We ran DFT-LDA on the (010) HfSiO4 surface in Cmmm (9.8 Å film) (remark: doubtful: it includes the strain energy of another functional's geometry) and found that its surface energy γ is 1.85 J/m2.